Calculated properties

We ran DFT-HSE06 on Be on Si's site in 4H-SiC [P63mc] (4H polytype, charge 0, spin 1, on the hexagonal site of Si, about Cs symmetry, nucleus: C with 1 Be at 1.85 Å and 3 Si at 1.86 to 1.88 Å, 3.14 Å from the atom with the most spin) and found that its ¹³C hyperfine tensor eigenvalue with the smallest absolute value is 5.75 MHz, its A(¹³C) principal value (second largest in magnitude) is 9.73 MHz, its ¹³C hyperfine principal value A_zz (largest in magnitude) is 35.9 MHz and its core-polarization contribution to the ¹³C isotropic hyperfine coupling constant is -12.8 MHz.
We ran DFT-HSE06 on a substitutional Zn atom (Zn_C) in diamond (C) (charge +1, spin 3/2, about Td symmetry, nucleus: C with 4 C at 1.53 to 1.54 Å, 2.33 Å from the atom with the most spin, mean of 12 alike) and found that its ¹³C hyperfine tensor eigenvalue with the smallest absolute value is 6.05 MHz, its A(¹³C) principal value (second largest in magnitude) is 6.15 MHz, its ¹³C hyperfine principal value A_zz (largest in magnitude) is 11.9 MHz and its core-polarization contribution to the ¹³C isotropic hyperfine coupling constant is -1.87 MHz.